Computed values

With PBEsol, we obtain for TiN on nitride planes Al·Al·Al·Al·Al·Al·Al·Al·Al on GaN at +0% strain, In in channel plane 4 (remark: planes in order from the GaN) a sheet carrier density of 19.9 10¹²/cm², a mean value of the barrier height of 1.80 eV, a minimum rumpling of a nitride plane of 0.56 angstrom, a depth of the 2DEG of 7.64 angstrom and a subband energy separation of 0.999 eV.
Calculations on NbN on nitride planes Al·Al·Al·Al·Al·Al on GaN at +0% strain with PBE (remark: planes in order from the GaN) yield a sheet carrier density of 10.9 10¹²/cm², a mean value of the barrier height of 1.52 eV, a minimum rumpling of a nitride plane of 0.58 angstrom, a depth of the 2DEG of 13.9 angstrom and a subband energy separation of 0.329 eV.